Within HSE06+D3(BJ), 1T-vanadium(IV) selenide (space group No. 164) is found to have a largest spin moment on one atom of 1.417 μB.
A silicon atom occupying an aluminum lattice site (Si_Al) in Co-Pt-Ni-Al compound CoPtNi₂Al₄ (space group No. 139) (substituted fraction x = 1/16) was studied in PBEsol+DMFT, where its largest lasting moment of a d shell in the paramagnet equals 0.436 μB and its largest instantaneous moment of a d shell equals 1.369 μB.
A (001)-cut slab of yttrium cobalt aluminum germanide (Y₂CoAl₄Ge₂) (~10 Å thick, indexed on the ordered crystal's axes, outermost Y replaced by Sc) was studied in PBEsol+DMFT, where its largest lasting moment of a d shell in the paramagnet equals 0.060 μB, its largest instantaneous moment of a d shell equals 1.305 μB and its mass enhancement of the quasiparticles equals 1.035.
The (110) surface of TiTa2NbC4 (space group P4mm) (6.6 Å film) was studied in HSE06 (remark: doubtful: it includes the strain energy of another functional's geometry), where its surface energy equals 1.6 J/m².
Within GGA-PBEsol, platinum nickel boride (Pt₂Ni₃B₂) (space group No. 12) is found to have an elastic Debye temperature of 366.2 K.
Within TASK, a manganese atom occupying a silicon lattice site (Mn_Si) in CdI2-type silicon(IV) sulfide (substituted fraction x = 1/9) is found to have a net spin moment of the cell of 3 μB and a largest spin moment on one atom of 3.373 μB.
the Ir-Rh-Co compound Ir₅RhCo₁₀ (space group No. 21) was studied in GGA-PBEsol, where its volume equals 12 Å³ per atom.
The (1 1 0) face of RuB (ruthenium monoboride) (space group No. 109) (film 5.0 angstroms in thickness) was studied in PET-MAD-S 1.6 (machine-learned potential), where its surface energy equals 3.5 J/m².
lanthanum platinum germanide (La₈PtGe₅) (space group No. 82) was studied in HISS+SOC (remark: doubtful), where its theoretical gap between filled and empty levels equals 0.081 eV.
Within PET-OMAD-S (machine-learned potential), CsRbCd8P4Bi2 (space group C2/m) is found to have a transverse speed of sound in a polycrystal of 1.669 km/s and an elastic Debye temperature of 183.4 K.
Within HISS, Sr₂OTe (1 0 0) (space group No. 63) (film 10.6 angstroms in thickness) is found to have an electron affinity of 1.9 eV.
Within r²SCAN, the (10-11) face of Co-Al compound Co₂Al₃ (space group No. 166) (film 4.7 angstroms in thickness) is found to have a net moment of 0.5 μB per atom.